Computed values

PdInGa2 [Cmcm] was studied in r2SCAN meta-GGA, where its mean Bader basin volume (Pd) equals 19.5 Å³, its mean Bader basin volume (In) equals 19.2 Å³ and its mean Bader basin volume (Ga) equals 16.8 Å³.
Na4BaBr6 [Cmcm] was studied in r2SCAN+rVV10, where its mean Bader basin volume (Na) equals 9.5 Å³, its mean Bader basin volume (Ba) equals 27.1 Å³ and its mean Bader basin volume (Br) equals 41.1 Å³.
Within r2SCAN+U, MnFe3V2(PO4)6 [P1] is found to have a mean Bader basin volume (Mn) of 7.8 Å³, a mean Bader basin volume (Fe) of 7.6 Å³, a mean Bader basin volume (V) of 9.0 Å³, a mean Bader basin volume (P) of 2.8 Å³ and a mean Bader basin volume (O) of 14.9 Å³.
Within r2SCAN meta-GGA, Sc2Co17C2 [C2/m] is found to have a mean Bader basin volume (Sc) of 10.6 Å³, a mean Bader basin volume (Co) of 11.8 Å³ and a mean Bader basin volume (C) of 9.9 Å³.
CoPt3O8 [R-3m] was studied in r2SCAN+rVV10, where its mean Bader basin volume (Co) equals 7.2 Å³, its mean Bader basin volume (Pt) equals 12.9 Å³ and its mean Bader basin volume (O) equals 11.3 Å³.
Within r2SCAN+U, NaLa2CoO6 [P21/c] is found to have a mean Bader basin volume (Na) of 6.6 Å³, a mean Bader basin volume (La) of 17.9 Å³, a mean Bader basin volume (Co) of 6.3 Å³ and a mean Bader basin volume (O) of 12.6 Å³.
Within r2SCAN meta-GGA, Cu6FeTiSe8 [P-42m] is found to have a mean Bader basin volume (Cu) of 14.5 Å³, a mean Bader basin volume (Fe) of 11.3 Å³, a mean Bader basin volume (Ti) of 9.9 Å³ and a mean Bader basin volume (Se) of 30.0 Å³.
K2AgRuBr6 [R-3m] was studied in r2SCAN+rVV10, where its mean Bader basin volume (K) equals 24.1 Å³, its mean Bader basin volume (Ag) equals 18.1 Å³, its mean Bader basin volume (Ru) equals 14.7 Å³ and its mean Bader basin volume (Br) equals 35.4 Å³.
Within r2SCAN meta-GGA, La4Rh6O19 [I23] is found to have a mean Bader basin volume (La) of 18.1 Å³, a mean Bader basin volume (Rh) of 10.3 Å³ and a mean Bader basin volume (O) of 11.9 Å³.
Within r2SCAN meta-GGA, RbHg2O2 [P-1] is found to have a mean Bader basin volume (Rb) of 27.5 Å³, a mean Bader basin volume (Hg) of 25.7 Å³ and a mean Bader basin volume (O) of 16.9 Å³.
Sc6Ni5Sn [Cmmm] was studied in r2SCAN meta-GGA, where its mean Bader basin volume (Sc) equals 11.2 Å³, its mean Bader basin volume (Ni) equals 21.3 Å³ and its mean Bader basin volume (Sn) equals 27.4 Å³.
Within r2SCAN+rVV10, alpha-ZrNCl [Pmmn] is found to have a mean Bader basin volume (Zr) of 11.4 Å³, a mean Bader basin volume (N) of 15.4 Å³ and a mean Bader basin volume (Cl) of 32.1 Å³.